Computed values

When MoMnAs in P-43m is calculated with DFT-PBEsol, the volume is 15.1 Å³ per atom.
We ran DFT-r2SCAN on monoclinic Sc4CuSeS2 in P2/m, #10 and found that its volume is 18.7 Å³ per atom.
We ran DFT-r2SCAN on monoclinic Pb4Te2SSe in Cm, #8 (remark: doubtful: it relaxed to a cell whose proportions differ from the given one's by over 8%) and found that its volume is 37.6 Å³ per atom.
We ran DFT-r2SCAN on rhombohedral TaSi7C3Ge5 in R3m, #160 and found that its volume is 17.2 Å³ per atom.